Ti4C3N (Pm-3m, No. 221), S_C, substituted fraction x = 1/12 by PET-OMAD-S (machine-learned potential) -> substitutional energy -0.09 eV
SbNbTe4 (P2/m), Re substituting for Nb, 1 in 4 by MACE-MPA-0 (machine-learned potential) (remark: doubtful: it relaxed to a cell whose proportions differ from the given one's by over 8%) -> substitutional energy 1.47 eV